DFT results

DFT (r2SCAN) predicts that Ca2HgWO6 (P21/c) has a density of 7.13 g cm⁻³, an E_compound − E_competing phases of 83 meV/atom and an E_coh per atom of 5.37 eV atom⁻¹.
r2SCAN+rVV10 predicts that tetragonal Ta11W3Pt2S2 (tantalum tungsten platinum sulfide) (P4mm, no. 99) has a formation energy from the elements of -0.42 eV atom⁻¹.
DFT (r2SCAN) predicts that monoclinic Li2Mn2Hg13O3 (lithium manganese mercury oxide) (C2/m, no. 12) has a density of 11.32 g cm⁻³, an E_compound − E_competing phases of 27 meV/atom, an E_coh per atom of 1.87 eV atom⁻¹ and a density of states at the Fermi level of 0.29 per eV per atom.
DFT (PBE) predicts that orthorhombic Rh3Sn intermetallic (Pmmn, no. 59) has a theoretical energy gap of 0.00 eV.
r2SCAN+U predicts that tetragonal CsCr6O12 (cesium chromium oxide) (I4/m, no. 87) has an average volume per atom of 11.4 Å^3/atom.
DFT (r2SCAN) gives TaNi3Al2 (Cmmm) an average volume per atom of 12.7 Å^3/atom.
DFT (r2SCAN) predicts that hexagonal Na2Cu2SeS (P-6m2, no. 187) has an average volume per atom of 18.8 Å^3/atom.
DFT (r2SCAN) predicts that NaScF4 (P3) has a compression modulus of 93 GPa.